Computed values

Q: What does GGA-PBE give for HoCoGa₃ (space group #221)?
A: The formation energy per atom is -0.49 eV per atom.

Task: estimate the revPBE+D3(BJ) result for ordered Ga₀.₇₅In₀.₂₅Sb (space group #8) (remark: doubtful: it includes the strain energy of another functional's geometry).
Answer: formation energy per atom -0.03 eV per atom

Task: estimate the DFT-LDA result for Ge2InSbTe5 (space group P-3m1) (P-3m1 order with 33% unlike pairs).
Answer: formation energy per atom -0.13 eV per atom

Q: What does r²SCAN give for cubic ZrC?
A: The formation energy per atom is -1.07 eV per atom.
When it is measured, the formation enthalpy is -184.6 kJ/mol (fcc, 298 K).

Q: What does DFT-LDA give for SC16 CuBr (remark: doubtful: it includes the strain energy of another functional's geometry)?
A: The formation energy per atom is -0.40 eV per atom.
Experiment gives CuBr (F-43m) a formation enthalpy of -0.5421 eV/atom (298 K).

Task: estimate the SevenNet-0 (machine-learned potential) result for GaSn (space group R-3m) (remark: doubtful: it relaxed to a cell whose proportions differ from the given one's by over 8%).
Answer: formation energy per atom 0.05 eV per atom

Task: estimate the GGA-PBE result for MgCo₆Ge₃Si₃ (space group #187).
Answer: formation energy per atom -0.36 eV per atom

Task: estimate the SevenNet-l3i5+D3(BJ) (machine-learned potential) result for ScY₂AlN₄ (space group #111).
Answer: formation energy per atom -1.48 eV per atom

Task: estimate the DFT-LDA result for MoIrSe₂Te₂ (space group #10) (remark: doubtful: it includes the strain energy of another functional's geometry).
Answer: formation energy per atom -0.23 eV per atom

Q: What does GGA-PBE give for Nb₉Fe₂Ni₂Si (space group #140)?
A: The formation energy per atom is -0.21 eV per atom.

Q: What does WC give for SbTe₂I (space group #51)?
A: The formation energy per atom is -0.18 eV per atom.

Q: What does GGA-PBE give for CeTiO2S (space group P4/mmm)?
A: The formation energy per atom is -2.45 eV per atom.

Task: estimate the GGA-PBE result for Hf₂SnO₆ (space group #164).
Answer: formation energy per atom -2.78 eV per atom

Q: What does LAK give for AuBiTeSe (space group #160) (remark: doubtful: it includes the strain energy of another functional's geometry)?
A: The formation energy per atom is -0.01 eV per atom.

Task: estimate the MACE-MPA-0 (machine-learned potential) result for KRbPb₂O₃ (space group #166).
Answer: formation energy per atom -1.32 eV per atom

Q: What does GGA-PBE give for BaMg₂Sb₂ (space group #164)?
A: The formation energy per atom is -0.78 eV per atom.

Task: estimate the PBE+D3 result for In3Al3N4Sb2 (space group P3m1) (remark: doubtful: it includes the strain energy of another functional's geometry).
Answer: formation energy per atom -0.55 eV per atom

Task: estimate the r²SCAN result for InGaO₃ (space group #62).
Answer: formation energy per atom -1.94 eV per atom

Task: estimate the r2SCAN+rVV10 result for PbSiS₄ (space group #115).
Answer: formation energy per atom -0.35 eV per atom

Task: estimate the DFT-LDA result for Hg₂Zn₂S₃Se (space group #156).
Answer: formation energy per atom -0.52 eV per atom

Task: estimate the DFT-LDA result for La₂ScFeO₆ (space group #123).
Answer: formation energy per atom -3.26 eV per atom

Q: What does LAK give for Ta₆CN₂ (space group #149) (remark: doubtful: it includes the strain energy of another functional's geometry)?
A: The formation energy per atom is -0.84 eV per atom.

Task: estimate the GGA-PBE result for CuNiSb₂ (space group #164).
Answer: formation energy per atom -0.15 eV per atom

Q: What does GGA-PBEsol give for SrHgCl3 (space group R3c)?
A: The formation energy per atom is -1.56 eV per atom.

Task: estimate the GGA-PBEsol result for Fe₃Ni₂ (space group #139) (remark: doubtful).
Answer: formation energy per atom 0.09 eV per atom

Task: estimate the GGA-PBE result for CrMoO6 (space group P4mm).
Answer: formation energy per atom -1.69 eV per atom

Q: What does PBE+U give for KS2VO7 (space group P1)?
A: The formation energy per atom is -2.11 eV per atom.

Task: estimate the vdW-DF-C09 result for AgBiCl4 (space group C2/m).
Answer: formation energy per atom -1.01 eV per atom

Q: What does DFT-LDA give for ordered PbS₀.₅Se₀.₅ (space group #25)?
A: The formation energy per atom is -0.55 eV per atom.

Task: estimate the vdW-DF-cx result for ordered Zr₀.₂₅Hf₀.₇₅O₂ (space group #10) (remark: doubtful: it includes the strain energy of another functional's geometry).
Answer: formation energy per atom -3.68 eV per atom

Q: What does PET-MAD-S 1.6 (machine-learned potential) give for LiIr₂Sn (space group #225)?
A: The formation energy per atom is -0.25 eV per atom.

Task: estimate the GGA-PBEsol result for GaAlBN₃ (space group #156).
Answer: formation energy per atom -0.80 eV per atom